{"compound": "MoF6/aminated m-HfO2(001) (3.8 μ-NH2 and 3.8 μ-OH per nm²)", "system": "coverage 0.95 per nm², reacted: split into MoF5 (on O) and F (on Hf), 1 Mo-F bond opened", "method": "ωB97M-V//r2SCAN+rVV10", "remark": "not checked against measurements; the surface is metastable, as it has a lower form; other products may be lower", "E_ads for reactive adsorption from the gas phase (negative if exothermic) [eV]": -2.77}
{"compound": "α-Al2O3", "space_group": "R-3c", "system": "interstitial Ni, charge -1, spin 1/2, about C1 symmetry, nucleus: Al with 6 O at 1.91 to 2.01 Å and 1 Ni at 2.22 Å, 2.22 Å from the atom with the most spin", "method": "PBEsol on HSE06 geometries", "remark": "this charge is never the stable one", "quadrupole coupling constant C_Q(²⁷Al) [MHz]": -6.51, "N↑ − N↓ in the atom's Voronoi cell [electrons]": 0.041}
{"compound": "amorphous Zn2SiO4", "system": "reaction Si-O + CH3OH → Si-OCH3 + H-O of one molecule with one Si-O bond, at one 1.66 Å bond picked for a low transition state and for a low product, with the attacked Si bonded to 4 O, and the leaving O to 1 Si and 2 Zn at angles of 125° and 130° to the bond, with the molecule beside it, before it reacts", "method": "r2SCAN+rVV10", "remark": "a learned potential made the glass; other bonds change too", "partial charge of the attacked silicon from Bader analysis [e]": 3.22, "net atomic charge of the leaving O from Bader analysis [e]": -1.48, "atoms-in-molecules (AIM) net charge of the molecule's oxygen [e]": -1.24, "Bader charge on the transferred H atom [e]": 0.67}
{"compound": "bare Si(100) p(2×2) surface with tilted dimers", "system": "Ti atom (in C6H18N3Ti; bonded to 3 N, and to Si of the surface) of the adsorbed product of the step Ti(NMe2)4 → Ti(NMe2)3* + NMe2*, adsorption density 0.85 nm⁻²", "method": "r2SCAN on r2SCAN+rVV10 geometries", "remark": "the product may have lower forms; less sure, as electrons probably drifted into a level that the hole pulls down", "Bader charge of Ti with the core hole (hole charge included) [e]": 1.43, "adsorbate's uptake of Bader electrons in response to core ionisation (overstates the charge transfer)": 0.71}
{"compound": "2H-MoTe2 (P63/mmc) with Sb on 6.25% of the Te sites (1.6×10²¹ cm⁻³)", "system": "bulk layered crystal, periodic array of neutral dopants, at the undoped r2SCAN+rVV10 lattice, no spin-orbit coupling", "method": "TASK on r2SCAN+rVV10 geometries", "remark": "not checked against measurements", "E_C,K − E_CBM (undoped host) [eV]": 0.027, "change on doping in the energy of the conduction valley at K relative to the band edge [eV]": 0.022, "depth of the K valence valley below the VBM, undoped host [eV]": 0.038, "doping-induced change in the energy separation between the valence band maximum and the valence valley at K [eV]": 0.115}
{"compound": "SiH3Cl* dissociation to SiH3* + Cl* on the Si-terminated (011) surface of MnP-type RhSi, axes ordered b < a < c, with a precoverage of 12.6 Si per nm²", "system": "1.58 nm² surface supercell", "method": "optB88-vdW//rev-vdW-DF2", "remark": "the same calculation in rev-vdW-DF2 missed its lab check on clean surfaces' barriers; the surface itself rearranges; the search may have missed a lower arrangement of the layer", "E_TS − E(separately adsorbed products) [eV]": 1.40}
{"compound": "reaction 2 Al(CH3CH(CH2)CH3)3(g) + 1/2 [RhCl(PF3)2]2(g) → RhAl(s) + Al(CH3CH(CH2)CH3)2Cl(g) + 4 CH3C(CH2)CH3(g) + 2 PF3(g) + 2 H2(g)", "method": "ωB97M-V with measured sublimation enthalpies and rev-vdW-DF2's formation energy of the solid", "remark": "this method missed its lab check", "reaction enthalpy at 298 K [eV]": 0.06}
{"compound": "a 3-atom Nb cluster on monolayer 1T-PtSe2", "system": "lowest form found, unreacted with the surface", "method": "DFT-PBEsol", "remark": "the same calculation in r2SCAN+rVV10 missed its lab check; rests on an intact structure that is metastable against reacting with the surface", "formation energy per atom with respect to bulk metal [eV]": 2.41}
{"compound": "Ru(0001) surface with a (2×2) overlayer of O in hcp hollows at 0.25 ML coverage", "system": "band of the bend of CH bonded to two C and Ru (the 3rd highest in wavenumber of 7 such; 2 modes per cell) at the reacting site after the step RuCp2 → Ru(C5H5)* + C5H5*, 1.0 nm² supercell", "method": "r2SCAN+rVV10", "remark": "such values missed their lab check in r2SCAN+rVV10; the product may have lower forms", "harmonic band position averaged over modes with intensities as weights [cm-1]": 1258, "harmonic wavenumber with deuterium substituted for hydrogen [cm-1]": 985}
{"compound": "amorphous In-Ga-Zn-O (In:Ga:Zn = 2:3:1)", "system": "O atom (bonded to 1 In, 2 Ga and 1 Zn; 2.42 Å from the defect) at an O vacancy (charge 0; the missing O was bonded to 1 In and 2 Ga; nearest metals Ga at 1.6 Å, Ga at 1.6 Å, In at 2.3 Å, Ga at 3.5 Å and Ga at 3.8 Å)", "method": "LAK on r2SCAN geometries", "remark": "such values missed their lab check; a learned potential made the glass", "¹⁷O quadrupolar coupling constant C_Q [MHz]": 1.48}
{"compound": "amorphous In-Ga-Zn-O (In:Ga:Zn = 2:1:1)", "system": "O atom (neighbours Ga at 1.97 Å (which has 4 O), Ga at 1.99 Å (4 O), Zn at 2.11 Å (4 O), In at 2.30 Å (6 O); 2.21 Å from the defect) at an O vacancy (charge +2; the missing O was bonded to 1 In, 1 Ga and 1 Zn; nearest metals Ga at 2.1 Å, Zn at 2.1 Å, In at 2.3 Å, In at 3.7 Å and In at 3.8 Å), smeared by 1 eV, energy axis anchored to the peak position measured for ZnO", "method": "r2SCAN with a full core hole", "remark": "such values missed their lab check; a learned potential made the glass", "O K-edge absorption onset at a cross section of 0.25 Mb [eV]": 532.09, "center of gravity of the O K-edge absorption from 528 to 548 eV [eV]": 538.43, "oxygen K-edge absorption peak energy (1st of 2 peaks) [eV]": 534.4, "O K-edge absorption peak energy (2nd of 2 peaks) [eV]": 543.6}
{"compound": "the reaction MoH2Cp2* → MoH2(cyclo[CCHCHCHCH])(Cp)* + H* on Mo(110) precovered with 11.4 O per nm²", "system": "1.75 nm² cell", "method": "harmonic transition-state theory on RPBE//rev-vdW-DF2", "remark": "the layer has a lower arrangement that the search missed; the barrier may be far too high, as the path may not begin at the reactant's lowest pose; may be too fast, as any rise to the separated fragments isn't counted", "log10 of the unblocked reaction probability per gas-surface encounter at 300 °C (no blocking by the layer)": -14.1}